- cubic AuNi4S8 [F-43m, #216]: DFT-r2SCAN free-carrier plasma frequency 2.20 eV, Fermi-surface rms average of vF 2.57 ×10⁵ m/s, ρ0 × λ 28.7 ×10⁻¹⁶ Ω m²
- orthorhombic CrCs3S3 [Cmce, #64]: r²SCAN+rVV10 calculated bandgap 0.55 eV
- Mg14HfZr [Pm]: DFT-r2SCAN 5d orbital population per Hf atom (occupied states) 3.7, centroid of the occupied Hf 5d PDOS (EF = 0) -1.24 eV, 4d orbital population per Zr atom (occupied states) 3.8, centroid of the occupied Zr 4d PDOS (EF = 0) -1.18 eV
- trigonal NiMg2K3F9 [P-3m1, #164]: r²SCAN+U hole effective mass mh* in the (001) plane 19 m₀
- KP2HS6 [C2/c]: r²SCAN+rVV10 nearest-neighbour bond length d(H–S) 1.65 angstrom, nearest-neighbour bond length d(P–S) 1.96 angstrom, nearest-neighbour bond length d(K–S) 3.26 angstrom
- Mn12O7F17 [P1]: r²SCAN+U ρλ along the worst axis 538 ×10⁻¹⁶ Ω m², charge-current spin polarization Pj 100 %
- tetragonal WZr10Sb5 [I422, #97]: DFT-r2SCAN 5p orbital population per Sb atom (occupied states) 3.6, centroid of the occupied Sb 5p PDOS (EF = 0) -3.70 eV
- monoclinic ZnHg2Br6 [C2/c, #15]: r²SCAN+rVV10 average Hg Bader charge 0.73 e, average Zn Bader charge 1.03 e, average Br Bader charge -0.41 e
- monoclinic AmGa4La3O12 [Pm, #6]: DFT-r2SCAN CBM effective mass 10.00 m₀
- triclinic Tb2CuS2O14Te2 [P-1, #2]: r²SCAN shifted to the HSE06 gap long-wavelength refractive index 1.77, electronic dielectric constant 3.14, optical constant n at 589 nm 1.79, birefringence Δn at long wavelengths 0.084, Δn at 589 nm 0.093, reciprocal dispersive power 56
- tetragonal U2SbO2 [I4/mmm, #139]: DFT-r2SCAN EFG Vzz (Sb) -2.20 ×10²¹ V/m², ηQ(Sb) 0.79, absolute value of eQV_zz/h at the antimony nucleus 28.9 MHz, highest NQR transition frequency for Sb 7.93 MHz, EFG Vzz (O) -0.47 ×10²¹ V/m², ηQ(O) 0.11
- monoclinic La6SbP2Te3 [C2/m, #12]: r²SCAN+rVV10 unscreened free-electron (Drude) plasma energy 2.53 eV, unscreened plasma energy (minimum over polarisation directions) 2.17 eV, lowest-energy plasmon 1.38 eV, spectral width of the transmission window above the plasmon 0.00 eV, solar-weighted absorptance of an optically thick sample 64 %, VLT (10 nm film) 59 %
- tetragonal Pd5LaP [P4/mmm, #123]: DFT-r2SCAN reflectivity for light of wavelength 450 nm 46 %, reflectivity for light of wavelength 550 nm 53 %, reflectivity for light of wavelength 633 nm 50 %, reflectivity for light of wavelength 650 nm 50 %
- orthorhombic AlGa2N3 [Imm2, #44]: r²SCAN + spin-orbit coupling hole-band spin splitting 0.00 meV, conduction-band spin splitting 0.00 meV
- monoclinic SnAs3Te6 [P2_1/m, #11]: r²SCAN+rVV10 5s orbital population per Sn atom (occupied states) 1.7, centroid of the occupied Sn 5s PDOS (EF = 0) -6.78 eV, 5p orbital population per Sn atom (occupied states) 2.2, centroid of the occupied Sn 5p PDOS (EF = 0) -4.44 eV, 4s orbital population per As atom (occupied states) 1.9, centroid of the occupied As 4s PDOS (EF = 0) -10.72 eV
- monoclinic RuMg2La3O9 [P2_1/c, #14]: DFT-r2SCAN net magnetization 0.00 Bohr magnetons per atom